First-principles data

Within rev-vdW-DF2, CH3NCNCH3/Si-terminated CoSi2(111) with an Cl precoverage of 5.4 nm⁻² (A = 1.12 nm²) (remark: this method missed its lab check on clean surfaces; the surface itself rearranges; the layer has a lower arrangement that the search missed) is found to have an adsorption energy (negative if bound) of -3.32 eV and a change in adsorption energy from the clean surface (positive if weaker) of -0.88 eV.
the rupture of the Si–O bond of the HSQ model compound SiH3–OSiH3 by the combined action of HF and H3O⁺ in aqueous media (associative reaction path, 1 M etchant as a preformed complex, 3 added explicit waters) was studied in PBE0-D3(BJ)/SMD//B3LYP-D4 (remark: this method missed its lab check; the change with temperature is unreliable), where its log10 of the Eyring rate per bond in s⁻¹ (80 °C, 1 mol/L of preassociated etchant) equals 3.3.
Within HISS, an O vacancy with added S near the interface of amorphous Al2O3 on bixbyite In2O3(001) (0.1 Å into the amorphous Al2O3 from interface 1) (remark: one site in one model; the same calculation in HSE06 missed its lab check) is found to have a transition level above valence band of bixbyite In2O3 (+2/0) of 2.44 eV.
Within transition-state theory on optB88-vdW//r2SCAN+rVV10, the reaction [C6H6N]* + Mo(CO)6 → [C6H6N]Mo(CO)5* + CO at a full inhibitor layer of aniline (bound by aniline + OH* → C6H6N* + H2O; 4.5 per nm²) on OH-terminated amorphous Al2O3 (7.2 OH nm⁻²) (at a gas pressure of 10 Pa, in a 1.11 nm² simulation cell) (remark: not checked against measurements; from a constrained structure, not a true saddle; one patch of a glass that a learned potential made; the final products' energy is unknown; the slab has a lower form; with estimated vibrations) is found to have a log10 of the net rate per site in s⁻¹, ignoring competing reactions (150 °C) of -68.0, a log10 of the net rate per site in s⁻¹, ignoring competing reactions (250 °C) of -55.1 and a log10 of the net rate per site in s⁻¹, ignoring competing reactions (350 °C) of -46.2.